1. gaseous SbMe2(OSiMe3), name: dimethyl(trimethylsiloxo)antimony: ωB97M-V//ωB97X-D3(BJ) Sb 5p character of the orbital vacated on vertical ionization 44 %, C 2p character of the orbital vacated on vertical ionization 18 %, O 2p character of the orbital vacated on vertical ionization 15 %, Sb 5s character of the orbital vacated on vertical ionization 15 %, H 1s character of the orbital vacated on vertical ionization 5 %, root-mean-square radius of the orbital emptied on vertical ionisation 2.0 angstrom